K4CdP2 (R-3m, no. 166); M11-L; calculated direct gap E_g,dir: 0.814 eV